Calculated properties

DFT (r2SCAN) predicts that In$_5$PtLa in No. 123 has an In 5s orbital occupancy per atom of 1.1, a mean energy of the filled indium 5s states measured from the Fermi level of -5.65 eV, an In 5p orbital occupancy per atom of 1.9 and a mean energy of the filled indium 5p states measured from the Fermi level of -3.23 eV.
r²SCAN+rVV10 gives Sb$_2$OS$_2$ in No. 129 a S 3p orbital occupancy per atom of 4.6 and a barycentre of the filled part of the S 3p band referenced to the valence band edge E$_v$ of -3.50 eV.
r²SCAN+rVV10 gives Rb3Bi5Cu2S10 in Pnnm a Rb 4p orbital occupancy per atom of 6.0, a barycentre of the filled part of the Rb 4p band referenced to the valence band edge E$_v$ of -11.13 eV, a Bi 6s orbital occupancy per atom of 2.0, a barycentre of the filled part of the Bi 6s band referenced to the valence band edge E$_v$ of -10.61 eV, a Bi 6p orbital occupancy per atom of 2.2 and a Cu 3d orbital occupancy per atom of 9.8.
r²SCAN+rVV10 gives La6SbAs2S3 in C2/m a La 5d orbital occupancy per atom of 2.0, a La 4f orbital occupancy per atom of 0.2, a mean energy of the filled lanthanum 4f states measured from the Fermi level of -2.28 eV, a Sb 5s orbital occupancy per atom of 1.4, a mean energy of the filled antimony 5s states measured from the Fermi level of -9.17 eV and a Sb 5p orbital occupancy per atom of 3.6.
DFT (r2SCAN) gives AlNi$_4$Sc$_2$Ge$_3$ in No. 115 a Ge 4s orbital occupancy per atom of 1.4, a mean energy of the filled germanium 4s states measured from the Fermi level of -9.44 eV, a Ge 4p orbital occupancy per atom of 3.2 and a mean energy of the filled germanium 4p states measured from the Fermi level of -3.70 eV.
DFT (r2SCAN) gives Ga$_2$In$_5$Mg$_{12}$ in No. 12 an In 5s orbital occupancy per atom of 1.5, a mean energy of the filled indium 5s states measured from the Fermi level of -5.43 eV, an In 5p orbital occupancy per atom of 3.0, a mean energy of the filled indium 5p states measured from the Fermi level of -2.78 eV, a Ga 4s orbital occupancy per atom of 1.7 and a mean energy of the filled gallium 4s states measured from the Fermi level of -6.17 eV.
DFT (r2SCAN) gives Co$_{12}$Ca$_2$P$_7$ in No. 174 a Co 3d orbital occupancy per atom of 7.9, a mean energy of the filled cobalt 3d states measured from the Fermi level of -2.28 eV, a P 3p orbital occupancy per atom of 3.9 and a mean energy of the filled phosphorus 3p states measured from the Fermi level of -5.30 eV.
DFT (r2SCAN) predicts that CuYS$_2$ in No. 19 has an Y 4d orbital occupancy per atom of 1.8, a Cu 3d orbital occupancy per atom of 9.7, a barycentre of the filled part of the Cu 3d band referenced to the valence band edge E$_v$ of -1.67 eV, a S 3p orbital occupancy per atom of 4.8 and a barycentre of the filled part of the S 3p band referenced to the valence band edge E$_v$ of -3.37 eV.
DFT (r2SCAN) predicts that Ga$_3$CuPt$_4$Ca$_2$ in No. 115 has a Pt 5d orbital occupancy per atom of 9.1, a mean energy of the filled platinum 5d states measured from the Fermi level of -3.60 eV, a Cu 3d orbital occupancy per atom of 9.8, a mean energy of the filled copper 3d states measured from the Fermi level of -2.65 eV, a Ga 4s orbital occupancy per atom of 1.4 and a mean energy of the filled gallium 4s states measured from the Fermi level of -6.90 eV.
r²SCAN+rVV10 predicts that C$_{10}$H$_{14}$O$_4$Pd in No. 14 has an O 2p orbital occupancy per atom of 4.6 and a barycentre of the filled part of the O 2p band referenced to the valence band edge E$_v$ of -4.81 eV.
r²SCAN+rVV10 predicts that C$_{24}$H$_{16}$Cd$_2$N$_{18}$ in No. 2 has a H 1s orbital occupancy per atom of 0.7 and a barycentre of the filled part of the H 1s band referenced to the valence band edge E$_v$ of -6.41 eV.
r²SCAN+rVV10 predicts that Pt$_3$Fr$_2$Te$_4$ in No. 69 has a Pt 5d orbital occupancy per atom of 9.1, a barycentre of the filled part of the Pt 5d band referenced to the valence band edge E$_v$ of -2.61 eV, a Te 5s orbital occupancy per atom of 1.8, a barycentre of the filled part of the Te 5s band referenced to the valence band edge E$_v$ of -11.45 eV, a Te 5p orbital occupancy per atom of 4.4 and a barycentre of the filled part of the Te 5p band referenced to the valence band edge E$_v$ of -2.99 eV.
r²SCAN+rVV10 gives RbCsGeSe$_3$ in No. 12 a Ge 4p orbital occupancy per atom of 2.3, a Se 4p orbital occupancy per atom of 4.8 and a barycentre of the filled part of the Se 4p band referenced to the valence band edge E$_v$ of -1.35 eV.
r²SCAN+U gives ZnCr$_2$P$_2$O$_8$ in No. 15 an O 2p orbital occupancy per atom of 5.1 and a barycentre of the filled part of the O 2p band referenced to the valence band edge E$_v$ of -5.64 eV.
DFT (r2SCAN) predicts that ZrHf$_4$Sc$_3$N$_8$ in No. 166 has a Sc 3d orbital occupancy per atom of 1.6, a mean energy of the filled scandium 3d states measured from the Fermi level of -4.14 eV, a Hf 5d orbital occupancy per atom of 2.3, a mean energy of the filled hafnium 5d states measured from the Fermi level of -4.82 eV, a Zr 4d orbital occupancy per atom of 2.5 and a mean energy of the filled zirconium 4d states measured from the Fermi level of -4.31 eV.
r²SCAN+rVV10 predicts that NbH$_{10}$C$_4$OS$_2$Cl$_3$ in No. 1 has a Nb 4d orbital occupancy per atom of 3.0, a barycentre of the filled part of the Nb 4d band referenced to the valence band edge E$_v$ of -3.43 eV, a H 1s orbital occupancy per atom of 0.7, a barycentre of the filled part of the H 1s band referenced to the valence band edge E$_v$ of -5.26 eV, a C 2p orbital occupancy per atom of 3.2 and a barycentre of the filled part of the C 2p band referenced to the valence band edge E$_v$ of -4.71 eV.